PBEsol run on Hf2NiAl3 (R-3m) finished: formation energy per atom = -0.54 eV/atom
r2SCAN run on Ti3TaOs5Ge(30-1) surface (P2_1/m) finished: surface energy σ = 2.65 J m-2
r2SCAN run on Sn2GeO4 (P4_2/mbc) finished: static permittivity εs in the screened Coulomb potential of a point charge = 15.3
HSE06 run on Ti16Ge8O47Se (P1), no spin finished: volume = 19.5 Å³ per atom
r2SCAN run on Ir3Ge7 (Im-3m), (321) surface finished: surface energy σ = 1.04 J m-2
r2SCAN run on ZnGaAlO4 (Imma) finished: density ρ = 5.43 g cm⁻³, energy relative to competing phases = 8 meV per atom, cohesive energy = 5.20 eV/atom
r2SCAN run on La4Zn3O4TeSe2S2 (I-4m2), (001) surface, another cut (remark: may be polar) finished: surface energy σ = 1.72 J m-2
r2SCAN with the RPA's correction run on CuAl2SnSiAs5 (P1), neutral copper vacancy defect finished: RPA-corrected copper vacancy formation energy = 1.19 eV